Formula	Symmetry	Theory	Remark	Mean first-shell distance at the Ru site [Å]
Ta₂Ru₂SiGe	Pm	r2SCAN	doubtful: the result may have an error that comes from the set-up or the analysis	2.758
PtRuNiSi₃	Pm	r2SCAN	-	2.549